Mg3ZnO4 in P4/nmm (-0.75% biaxial strain in the (001) plane) was studied in PET-OMAD-S (machine-learned potential), where its energy relative to the unstrained cell equals 1.050 meV/atom and its mean in-plane stress, positive in tension equals -2.417 GPa. Within SCAN, AlIn2P3 in No. 182 is found to have a calculated band gap of 0.00 eV. Li2Al2SSe3 in C2 was studied in DFT-r2SCAN, where its lowest optical phonon at the zone centre (negative if imaginary) equals 87.62 cm⁻¹, its mean electronic relative permittivity equals 4.436 and its long-wavelength refractive index (mean over directions) equals 2.106. Within DFT (LDA), Li2ZnF4 in No. 139 (remark: doubtful: it includes the strain energy of another functional's geometry) is found to have an energy of formation of -2.64 eV per atom. Within MS1, Ca3NF3 in P21/m (remark: doubtful: it includes the strain energy of another functional's geometry) is found to have an energy of formation of -2.83 eV per atom. Al3P2As in No. 119 (biaxially strained by +0.5% in the (001) plane) was studied in DFT-PBEsol, where its energy relative to the unstrained cell equals 0.373 meV/atom and its mean in-plane stress, positive in tension equals 0.588 GPa. Within DFT-r2SCAN, Ru4RhAg in P-6m2 is found to have a density of states within about 0.2 eV of the Fermi level of 1.018 states/eV per atom, a Drude plasma energy (mean over directions) of 6.538 eV, a Drude plasma energy (in the basal plane) of 7.300 eV, a Drude plasma energy (along c) of 4.654 eV, a resistivity times mean free path, ρλ (mean over directions) of 6.431 10⁻¹⁶ Ω m² and a resistivity times mean free path, ρλ (in the basal plane) of 5.135 10⁻¹⁶ Ω m². Within PET-OMAD-S+D3(BJ) (machine-learned potential), LiGaSTe in No. 9 is found to have a bulk modulus of 40 GPa.